An O atom (bonded to 1 In and 2 Zn; 1.58 Å from the defect) at interstitial H (charge -1; as a hydroxyl; nearest metals Ga at 2.4 Å, Zn at 2.5 Å, In at 2.5 Å, Zn at 3.0 Å and In at 3.0 Å) in InGaZnO4 in a low-density amorphous state at 4.75 g/cm³ was studied in DFT-r2SCAN (remark: such values missed their lab check; a learned potential made the glass; it may ionize in a larger cell; metals trap two of the electrons, and in HSE06 such forms are almost never as stable as charge +1), where its quadrupole coupling C_Q of ¹⁷O equals 3.73 MHz and its field-gradient asymmetry η equals 0.55.